DFT results

| compound | symmetry | system | method | remark | result |
|---|---|---|---|---|---|
| bare GaN(10-10) surface | - | surface N atom (bonded to H and 3 Ga; level with the adsorbate-free surface's top heavy atom) beside reacted MeOH (split into CH3O (on Ga) and H (on N)), at a coverage of 1.01/nm² | r2SCAN on r2SCAN+rVV10 geometries | other products may be lower | initial-state Bader charge of N (no core hole) -1.51 e; Q_Bader of N (final state, incl. core-hole charge) -1.33 e |
| diamond cubic Si | Fd-3m | Mg on Si's site, charge 0, spin 1, about C3v symmetry, nucleus: Si with 4 Si at 2.34 to 2.36 Å, 5.78 Å from the atom with the most spin, mean of 3 alike | r2SCAN on HSE06 geometries | - | integrated spin magnetization in the atom's Voronoi volume 0.009 electrons |
| model Cu native oxide (Cu2O(100), [μ-OH] = 5.6 nm⁻²) vs. a-SiO2 ([OH] = 4.1 nm⁻²) | - | initial uptake of tricarbonyl(trimethylenemethane)ruthenium after the inhibitor (dimethylamino)trimethylsilane (100 Pa; a full layer wherever it stays), precursor pressure of 10 Pa | transition-state theory on optB88-vdW//r2SCAN+rVV10 (no better than guessing on published processes) | r2SCAN+rVV10 missed its lab check on sticking probabilities; first steps on ideal surfaces, not a film's selectivity; one patch of a glass that a learned potential made; the limits are for a further step that takes 1 s or no time; the reference surface relaxed to a lower form; the slab has a lower form; this approach missed its lab check on selectivity; uptake on SiO2 is rough; uptake on oxidised Cu may be too low | lower limit of log10 of the uptake rate on oxidized Cu over that on SiO2 at 150 °C -15.2; lower limit of log10 of the uptake rate on oxidized Cu over that on SiO2 at 250 °C -12.2; upper bound on log10(r_ox-Cu/r_SiO2) at 150 °C -10.7; upper bound on log10(r_ox-Cu/r_SiO2) at 250 °C -7.5 |
| Al2SiO5 glass | - | one Ar atom, site of lowest insertion energy in one supercell, nearest atom of the unperturbed glass 2.45 Å from its center, tightest contact Ar–O 2.71 Å | r2SCAN on r2SCAN+rVV10 geometries | not checked against measurements; a learned potential made the glass | dissolution energy (referenced to the free gas, negative if favorable) 1.05 eV |
| Si3H8_ads → SiH3SiH2_ads + SiH3_ads on ScSi(010) (Sc/Si-term., c < a < b) | - | - | harmonic transition-state theory on optB88-vdW//rev-vdW-DF2 | the same calculation in rev-vdW-DF2 missed its lab check on barriers; it probably has a faster way to split | log10(k_f/s⁻¹) at 200 °C 12.8; log10(k_f/s⁻¹) at 300 °C 13.0; log10(k_f/s⁻¹) at 400 °C 13.1; log10 of the reverse rate coefficient in s⁻¹ per surface site at 300 °C, for unit coverages of the reacting species 5.8; log10 of the reactive uptake coefficient per gas-surface collision at T = 300 °C 0.0 |
| Sc-N bond breaking by H3PO4(aq) in ScN modeled as a Sc(OH)2(H2O)-NHSc(OH)2(H2O) cluster | - | 3 additional explicit water molecules, 1 M etchant, pathway in which the metal first binds the incoming group | r2SCAN-D4/SMD//B3LYP-D4 | this method missed its lab check; includes the metal's uptake of water; the metal may hold too few waters; forms with a further bridge, which can be much lower, were left out | ΔG of the reactant complex vs. separated reactants (25 °C) -106.5 kJ/mol; Gibbs energy of activation Δ‡G for TS1 measured from the isolated reactants (formation of the Sc-O bond, 25 °C) -98.9 kJ/mol; Gibbs energy change at 25 °C from the separated reactants to the first intermediate (bond uncleaved, metal bearing a new group other than water) -136.1 kJ/mol; ΔG‡(TS2) with respect to the separated reactants for Sc–O bond formation at 25 °C -107.9 kJ/mol; Gibbs free energy of the second intermediate (bond intact, new non-water ligand on the metal) relative to the separated reactants at 25 °C -142.7 kJ/mol; ΔG_PC relative to isolated reactants (T = 25 °C) -198.1 kJ/mol |
| wurtzite GaN alloyed with Sc at 16.7% of the cation sites | - | (0001) thin film, in-plane biaxial strain -3%, one Ga40Sc8N48 quasirandom supercell, homogeneous ferroelectric switching along the path through the planar h-BN-like configuration | GGA-PBEsol | - | ferroelectric polarization P_s along c, half of the total reversal 2P_s 139.6 μC/cm2 |
| the reaction Si2H6* + F* → SiH3SiH2* + HF* on Si-terminated Mo3Si(110) | - | - | RPBE//rev-vdW-DF2 | not checked against measurements; an adsorbate has partly split | energy of reaction with all species adsorbed separately 0.62 eV |
| amorphous SiO2 with 4.1 OH per nm² | - | tetrakis(tert-butoxo)hafnium adsorbed on a full inhibitor layer of butylphosphonic acid (bound by BuPO3H2 + OH* → PC4H10O3* + H2O; 3.4 per nm²), less one molecule per cell,, 1.45 nm² cell | HSE06-D3(BJ)//r2SCAN+rVV10 | not checked against measurements; one patch of a glass that a learned potential made; the slab has a lower form | energy of molecular adsorption, with negative values meaning bound -1.07 eV |
| InGaZnO4 (indium gallium zinc oxide) | P2/m | Ag atom occupying a Ga lattice site (AgGa), Ga and Zn ordered in rows, charge +1, spin 1/2, about Cs symmetry, nucleus: In with 6 O at 2.13 to 2.23 Å, 4.86 Å from the atom with the most spin, mean of 2 alike | DD-PBE0 on HSE06 geometries | the isotropic part lacks core polarization | isotropic hyperfine coupling constant a_iso for ¹¹⁵In -3.50 MHz; ¹¹⁵In dipolar hyperfine coupling T (A∥ = A_iso + 2T) 0.29 MHz |
| clean W(110) surface | - | reaction Ru(tmm)(CO)3 → C7H5O3Ru* + H* (by C-H scission; Ru(tmm)(CO)3 = tricarbonyl(trimethylenemethane)ruthenium) at a full inhibitor layer of pyridine (bound by pyridine → C5H4N* + ½ H2; 4.7 per nm²), less one molecule per cell,, slab cell with a surface area of 1.48 nm² | r2SCAN+rVV10 | the inhibitors move aside, over an unknown barrier | transition-state C–H distance (reacting atoms) 1.56 Å; transition-state H–W distance (reacting atoms) 1.82 Å; transition-state C–W distance (reacting atoms) 2.32 Å |
| gaseous [GaMe2(NEtMe)]2 | - | - | PBE0-D3(BJ) | - | electric dipole moment 0.49 D; HOMO level -6.65 eV; calculated energy difference between the LUMO and the HOMO 6.32 eV; zero-point vibrational energy (ZPVE) 966.4 kJ/mol; S° at T = 298 K 654 J/(mol K); harmonic frequency of the strongest IR band 3125 cm-1 |
| gaseous AsFCl2 | - | name: dichlorofluoroarsine | r2SCAN-D4//ωB97X-D3(BJ) | not checked against measurements | AIE 10.67 eV; EA_adiab 1.70 eV; VDE of the anion 3.58 eV |
| SiF2/δ-Ni2Si(100) (Ni-terminated, axes b < a < c) | - | - | optB88-vdW//rev-vdW-DF2 | the same calculation in rev-vdW-DF2 missed its lab check on binding energies | harmonic Gibbs free energy of adsorption at 10 Pa and 200 °C -0.90 eV; harmonic Gibbs free energy of adsorption at 10 Pa and 300 °C -0.65 eV; harmonic Gibbs free energy of adsorption at 10 Pa and 400 °C -0.41 eV |
| non-crystalline In-Zn oxide of metal composition In:Zn = 1:3 | - | O atom (of a hydroxyl; neighbours Zn at 2.00 Å (which has 3 O), Zn at 2.02 Å (5 O), In at 2.16 Å (6 O); H at 1.010 Å; 1.01 Å from the defect) at interstitial H (charge -1; as a hydroxyl; nearest metals Zn at 2.3 Å, Zn at 2.4 Å, In at 2.7 Å, Zn at 2.7 Å and Zn at 2.8 Å) | LAK ΔSCF on r2SCAN geometries | a learned potential made the glass; it may ionize in a larger cell; metals trap two of the electrons, and in HSE06 such forms are almost never as stable as charge +1; without the cell's charged background, about 0.2 eV higher per unit of positive charge | oxygen 1s core-level binding energy minus its mean value in the film without defects 0.56 eV |
| dissociative ionization of gaseous PtBr2 into PtBr + Br⁺ + 2 e⁻ by electron impact | - | - | r2SCAN-D4//ωB97X-D3(BJ) | not checked against measurements | thermochemical threshold E_th(0 K) 15.50 eV |